1. orthorhombic ordered Si0.5Ge0.25Sn0.25 (space group Fmm2), +1.5% uniaxial deformation along [001]: r2SCAN strain energy per atom 1.592 meV/atom, stress along the uniaxial loading direction (positive for tension) 1.389 GPa
2. tetragonal AlB2N2P (space group I-4m2), [001] axis strained by +3%, remaining dimensions unchanged: PBEsol strain energy per atom 10.13 meV/atom, stress along the uniaxial loading direction (positive for tension) 11.64 GPa
3. trigonal Al3PAs2 (space group P3m1), +1.6% biaxial strain parallel to (0001): r2SCAN strain energy per atom 6.255 meV/atom, direction-averaged in-plane stress σip (positive for tension) 2.783 GPa
4. orthorhombic perovskite YInO3, -1.5% biaxial strain parallel to (001): r2SCAN strain energy per atom 5.160 meV/atom, direction-averaged in-plane stress σip (positive for tension) -4.336 GPa